LaY2LuO6 [Pm, no. 6] was studied in r²SCAN, where its electron effective mass equals 1.18 m_0. Within rSCAN, an isolated sheet of indium trichloride is found to have an electron effective mass of 0.83 m_0.